Formula  Symmetry  Case  Method  Nearest-neighbor distance averaged over all atoms [Å]  Film thickness measured between the outermost atomic centers [Å]  Smallest interatomic separation [Å]
SrIn2I4  C2/m, #12  (100) surface plane, film thickness 18.2 Å  HSE06  3.267  17.03  3.235